r²SCAN gives NbBiO4 (Cc, no. 9) a ΔHf of -2.19 eV atom⁻¹. r²SCAN gives InGe3N5 (P21) a ΔHf of -0.03 eV atom⁻¹. r²SCAN gives AlGa5In4Cu10S20 (I-4, no. 82) a ΔHf of -0.70 eV atom⁻¹. r²SCAN predicts that Nb3V2Ge (C2/c) has a ΔHf of -0.25 eV atom⁻¹. r²SCAN gives HfAlNaSe4 (C2/m, no. 12) a ΔHf of -1.31 eV atom⁻¹. r²SCAN gives Ba4H7 (P63/mmc, no. 194) a ΔHf of -0.57 eV atom⁻¹. r2SCAN+U predicts that Ga2CuO4 (Pmma, no. 51) has a ΔHf of -1.75 eV atom⁻¹. Experimentally, Ga2CuO4 (Fd-3m) has a formation enthalpy of -1228 kJ/mol, or -1.8182 eV/atom (298 K). r²SCAN predicts that Re2Zr2SrBa3O12 (Pn-3m, no. 224) has a ΔHf of -2.96 eV atom⁻¹. r²SCAN gives Sr2Mg10Hg2Pb7 (I4mm) a ΔHf of -0.24 eV atom⁻¹. r2SCAN+rVV10 predicts that Au3V2P3 (C2/m, no. 12) has a ΔHf of -0.41 eV atom⁻¹. r2SCAN+rVV10 gives Bi2IrTe5 (P-3) a ΔHf of -0.21 eV atom⁻¹. r²SCAN predicts that FeMn (Imma, no. 74) has a ΔHf of 0.10 eV atom⁻¹. r2SCAN+U gives CoLaSr2O5 (Pmma, no. 51) a ΔHf of -2.79 eV atom⁻¹. r2SCAN+rVV10 predicts that Ag4P3 (P-1) has a ΔHf of 0.02 eV atom⁻¹. r²SCAN gives GaMn3SiTe6 (P31c, no. 159) a ΔHf of -0.38 eV atom⁻¹. r²SCAN gives AlGaMn6Nb2Hf2 (R3m, no. 160) a ΔHf of -0.24 eV atom⁻¹. r²SCAN gives GaSi5 (P-3m1) a ΔHf of 0.02 eV atom⁻¹. HSE predicts that MoNbCa2O6 (P21/c, no. 14) has a ΔHf of -2.73 eV atom⁻¹. r2SCAN+rVV10 predicts that Cr2Y2S5 (Pbca, no. 61) has a ΔHf of -1.72 eV atom⁻¹. r2SCAN+U predicts that RuTi2InO5 (C2/m, no. 12) has a ΔHf of -2.28 eV atom⁻¹. r²SCAN predicts that Ag2BaO2 (I41/amd, no. 141) has a ΔHf of -1.28 eV atom⁻¹. r2SCAN+rVV10 gives Al2CuSiTe6 (I-4, no. 82) a ΔHf of -0.28 eV atom⁻¹. r2SCAN+U gives VRu2O6 (P21/c, no. 14) a ΔHf of -1.67 eV atom⁻¹. r²SCAN predicts that Mn2GeO4 (P-42m) has a ΔHf of -1.82 eV atom⁻¹.